Simulation summary

Compound, Case, Functional, Remark, Result
"C/C49-TiSi2(021) (atomic adlayer, Si-terminated substrate, a < c < b)", surface cell area 1.36 nm², r2SCAN+rVV10//rev-vdW-DF2, not checked against measurements; lies above a mixture of thinner and denser layers in rev-vdW-DF2, "average formation energy per adsorbed species at 4.4 per square nanometre, relative to CH4 and H2 in the gas phase 1.64 eV"
OH adlayer on the Si-terminated HfSi(210) surface (b < c < a), surface cell area 1.07 nm², rev-vdW-DF2, not checked against measurements; the surface itself rearranges; at best metastable in rev-vdW-DF2, "average formation energy per adsorbed species at 13.1 per square nanometre, relative to H2O and H2 in the gas phase -0.95 eV; average formation energy per adsorbed species at 15.0 per square nanometre, relative to H2O and H2 in the gas phase -0.93 eV"